Calculated properties

formula, system, theory, remark, length of the Mo–O bond [Å], shortest Mo–Mo bond length [Å], maximum Mo–Mo bond length [Å], r(Mo_surf–O_ads) [Å], r(Mo_surf–C_ads) [Å]
"Mo(110), with half a layer of O in threefold hollows (2×1)", "surface Mo atom (bonded to O and 10 Mo, and to O and C of the adsorbate; 1.1 Å below the adsorbate-free surface's top heavy atom) beside intact adsorbed W(CO)6, coverage 0.89 per nm²", r2SCAN+rVV10, "at best metastable, as a reacted form is lower", 2.07, 2.60, 3.17, 2.17, 2.47